Computed values

r2SCAN+U gives monoclinic Ac$_2$Cs$_2$O$_6$Pu (space group C2/m, monoclinic) a field gradient Vzz (Cs) of -15.3 ×10²¹ V/m², a field gradient's asymmetry (Cs) of 0.04, a quadrupole coupling size (Cs) of 1.27 MHz, a highest NQR line (Cs) of 0.272 MHz, a field gradient Vzz (Ac) of 56.7 ×10²¹ V/m² and a field gradient's asymmetry (Ac) of 0.20. r2SCAN+U+rVV10 predicts that monoclinic Cl$_4$KMnTl (space group P2$_1$/m, monoclinic) has a field gradient Vzz (K) of -1.02 ×10²¹ V/m², a field gradient's asymmetry (K) of 0.76, a quadrupole coupling size (K) of 1.48 MHz, a highest NQR line (K) of 0.811 MHz, a field gradient Vzz (Tl) of -3.83 ×10²¹ V/m² and a field gradient's asymmetry (Tl) of 0.79. r2SCAN+rVV10 predicts that orthorhombic S$_5$Tl$_2$U$_2$ (space group Cmce, orthorhombic) has a field gradient Vzz (Tl) of -8.73 ×10²¹ V/m² and a field gradient's asymmetry (Tl) of 0.58. r2SCAN predicts that tetragonal Mn$_2$Pt$_9$Ta (space group P4/mmm, tetragonal) has a field gradient Vzz (Ta) of -2.61 ×10²¹ V/m², a field gradient's asymmetry (Ta) of 0.00, a quadrupole coupling size (Ta) of 200 MHz, a highest NQR line (Ta) of 42.9 MHz, a field gradient Vzz (Mn) of 0.43 ×10²¹ V/m² and a field gradient's asymmetry (Mn) of 0.00. r2SCAN predicts that rhombohedral Ag$_2$Mg$_2$Sn$_2$Y (space group R-3m, rhombohedral) has a field gradient Vzz (Sn) of 5.02 ×10²¹ V/m² and a field gradient's asymmetry (Sn) of 0.00. r2SCAN+rVV10 gives tetragonal CoGaLa$_2$Sb (space group P4/mmm, tetragonal) a field gradient Vzz (Sb) of -4.95 ×10²¹ V/m², a field gradient's asymmetry (Sb) of 0.00, a quadrupole coupling size (Sb) of 65.0 MHz and a highest NQR line (Sb) of 19.5 MHz. r2SCAN predicts that Ba3PbCl4F4 (space group P4mm) has a field gradient Vzz (Pb) of 0.97 ×10²¹ V/m² and a field gradient's asymmetry (Pb) of 0.00. r2SCAN gives tetragonal Au$_8$Ca (space group I4/mmm, tetragonal) a field gradient Vzz (Ca) of -1.07 ×10²¹ V/m², a field gradient's asymmetry (Ca) of 0.00, a quadrupole coupling size (Ca) of 1.06 MHz and a highest NQR line (Ca) of 0.227 MHz. r2SCAN predicts that tetragonal Br$_2$F$_4$IrRb$_2$ (space group I4/mmm, tetragonal) has a field gradient Vzz (Rb) of 4.15 ×10²¹ V/m², a field gradient's asymmetry (Rb) of 0.00, a quadrupole coupling size (Rb) of 13.4 MHz, a highest NQR line (Rb) of 6.70 MHz, a field gradient Vzz (Br) of 44.7 ×10²¹ V/m² and a field gradient's asymmetry (Br) of 0.00. r2SCAN predicts that Rb3SeF7 (space group P4/mbm) has a field gradient Vzz (Se) of -0.86 ×10²¹ V/m² and a field gradient's asymmetry (Se) of 0.60. r2SCAN predicts that orthorhombic Eu$_2$Si (space group Pnma, orthorhombic) has a field gradient Vzz (Si) of 0.64 ×10²¹ V/m² and a field gradient's asymmetry (Si) of 0.20. r2SCAN+rVV10 gives monoclinic C$_4$H$_{10}$CdCl$_4$F$_6$N$_2$ (space group C2/c, monoclinic) a field gradient Vzz (N) of 2.82 ×10²¹ V/m², a field gradient's asymmetry (N) of 0.24, a quadrupole coupling size (N) of 1.39 MHz, a highest NQR line (N) of 1.13 MHz, a field gradient Vzz (Cd) of -5.78 ×10²¹ V/m² and a field gradient's asymmetry (Cd) of 0.06. r2SCAN gives rhombohedral Co$_3$SiY$_2$ (space group R-3m, rhombohedral) a field gradient Vzz (Si) of 0.63 ×10²¹ V/m² and a field gradient's asymmetry (Si) of 0.00. r2SCAN gives rhombohedral Al$_2$B$_2$O$_7$Sr (space group R32, rhombohedral) a field gradient Vzz (Sr) of -5.76 ×10²¹ V/m², a field gradient's asymmetry (Sr) of 0.00, a quadrupole coupling size (Sr) of 42.5 MHz, a highest NQR line (Sr) of 7.08 MHz, a field gradient Vzz (Al) of -3.03 ×10²¹ V/m² and a field gradient's asymmetry (Al) of 0.00. r2SCAN gives Th2S5 (space group Pbcn) a field gradient Vzz (Th) of 16.2 ×10²¹ V/m², a field gradient's asymmetry (Th) of 0.67, a quadrupole coupling size (Th) of 1221 MHz and a highest NQR line (Th) of 341 MHz. r2SCAN predicts that hexagonal CuPbTb (space group P6$_3$mc, hexagonal) has a field gradient Vzz (Cu) of -0.04 ×10²¹ V/m², a field gradient Vzz (Pb) of 15.9 ×10²¹ V/m² and a field gradient's asymmetry (Pb) of 0.00. r2SCAN+rVV10 predicts that Rb2CdCl2F2 (space group I4/mmm) has a field gradient Vzz (Rb) of 1.78 ×10²¹ V/m², a field gradient's asymmetry (Rb) of 0.00, a quadrupole coupling size (Rb) of 5.73 MHz, a highest NQR line (Rb) of 2.87 MHz, a field gradient Vzz (Cd) of -4.18 ×10²¹ V/m² and a field gradient's asymmetry (Cd) of 0.00. r2SCAN gives monoclinic Ba$_6$BiPt$_3$ (space group P2$_1$/m, monoclinic) a field gradient Vzz (Bi) of -14.6 ×10²¹ V/m², a field gradient's asymmetry (Bi) of 0.54, a quadrupole coupling size (Bi) of 148 MHz and a highest NQR line (Bi) of 24.2 MHz. r2SCAN+U+rVV10 predicts that RbKMn2Br6 (space group C2/c) has a field gradient Vzz (Rb) of 1.98 ×10²¹ V/m², a field gradient's asymmetry (Rb) of 0.54, a quadrupole coupling size (Rb) of 6.38 MHz, a highest NQR line (Rb) of 3.34 MHz, a field gradient Vzz (K) of -0.75 ×10²¹ V/m² and a field gradient's asymmetry (K) of 0.92. r2SCAN+rVV10 predicts that Ba2SrSiO (space group P4/mmm) has a field gradient Vzz (Ba) of -12.1 ×10²¹ V/m², a field gradient's asymmetry (Ba) of 0.02, a quadrupole coupling size (Ba) of 69.2 MHz, a highest NQR line (Ba) of 34.6 MHz, a field gradient Vzz (Sr) of -10.3 ×10²¹ V/m² and a field gradient's asymmetry (Sr) of 0.00. r2SCAN+rVV10 predicts that Cs3Tb3PuS8 (space group R-3m) has a field gradient Vzz (Cs) of -15.2 ×10²¹ V/m², a field gradient's asymmetry (Cs) of 0.44, a quadrupole coupling size (Cs) of 1.26 MHz and a highest NQR line (Cs) of 0.265 MHz. r2SCAN gives TaWMn4 (space group F-43m) a field gradient Vzz (Ta) of -0.30 ×10²¹ V/m², a field gradient's asymmetry (Ta) of 0.00, a quadrupole coupling size (Ta) of 22.8 MHz, a highest NQR line (Ta) of 4.89 MHz, a field gradient Vzz (W) of 4.05 ×10²¹ V/m² and a field gradient's asymmetry (W) of 0.00. r2SCAN gives Sc2RuZn (space group P4/mmm) a field gradient Vzz (Sc) of 0.20 ×10²¹ V/m², a field gradient's asymmetry (Sc) of 0.00, a quadrupole coupling size (Sc) of 1.08 MHz, a highest NQR line (Sc) of 0.230 MHz, a field gradient Vzz (Ru) of 5.89 ×10²¹ V/m² and a field gradient's asymmetry (Ru) of 0.00. r2SCAN predicts that V12MoAl3 (space group Pmmm) has a field gradient Vzz (Mo) of 3.44 ×10²¹ V/m², a field gradient's asymmetry (Mo) of 0.86, a quadrupole coupling size (Mo) of 1.83 MHz and a highest NQR line (Mo) of 0.495 MHz. r2SCAN gives orthorhombic Ni$_3$Pt$_3$Sn$_2$ (space group Pmmm, orthorhombic) a field gradient Vzz (Sn) of -1.12 ×10²¹ V/m² and a field gradient's asymmetry (Sn) of 0.97. r2SCAN gives cubic BaPd$_4$Sr (space group F-43m, cubic) a field gradient Vzz (Ba) of 0.00 ×10²¹ V/m², a field gradient Vzz (Sr) of 0.00 ×10²¹ V/m², a field gradient Vzz (Pd) of -13.7 ×10²¹ V/m², a field gradient's asymmetry (Pd) of 0.00, a quadrupole coupling size (Pd) of 219 MHz and a highest NQR line (Pd) of 65.8 MHz. r2SCAN gives orthorhombic InRh$_6$Zn$_5$ (space group Immm, orthorhombic) a field gradient Vzz (In) of -0.56 ×10²¹ V/m², a field gradient's asymmetry (In) of 0.66, a quadrupole coupling size (In) of 10.4 MHz and a highest NQR line (In) of 1.67 MHz. r2SCAN gives rhombohedral Al$_8$MgY$_3$ (space group R3m, rhombohedral) a field gradient Vzz (Mg) of -0.08 ×10²¹ V/m², a field gradient's asymmetry (Mg) of 0.00, a quadrupole coupling size (Mg) of 0.400 MHz and a highest NQR line (Mg) of 0.120 MHz. r2SCAN+U gives trigonal AsCuMnO$_6$ (space group P-31c, trigonal) a field gradient Vzz (O) of -11.7 ×10²¹ V/m², a field gradient's asymmetry (O) of 0.38, a quadrupole coupling size (O) of 7.23 MHz and a highest NQR line (O) of 2.11 MHz. r2SCAN+rVV10 gives tetragonal Cs$_2$HgO$_2$ (space group I4/mmm, tetragonal) a field gradient Vzz (Cs) of 9.64 ×10²¹ V/m², a field gradient's asymmetry (Cs) of 0.00, a quadrupole coupling size (Cs) of 0.800 MHz, a highest NQR line (Cs) of 0.171 MHz, a field gradient Vzz (O) of 14.1 ×10²¹ V/m² and a field gradient's asymmetry (O) of 0.00. r2SCAN gives cubic Cu$_4$InSc (space group F-43m, cubic) a field gradient Vzz (Sc) of 0.00 ×10²¹ V/m², a field gradient Vzz (Cu) of -6.02 ×10²¹ V/m², a field gradient's asymmetry (Cu) of 0.00, a quadrupole coupling size (Cu) of 32.0 MHz, a highest NQR line (Cu) of 16.0 MHz and a field gradient Vzz (In) of 0.00 ×10²¹ V/m². r2SCAN+rVV10 gives tetragonal AcCl$_6$NaPb (space group P4$_2$nm, tetragonal) a field gradient Vzz (Na) of 0.147 ×10²¹ V/m², a field gradient's asymmetry (Na) of 0.98, a quadrupole coupling size (Na) of 0.371 MHz, a highest NQR line (Na) of 0.213 MHz, a field gradient Vzz (Pb) of 5.70 ×10²¹ V/m² and a field gradient's asymmetry (Pb) of 0.51.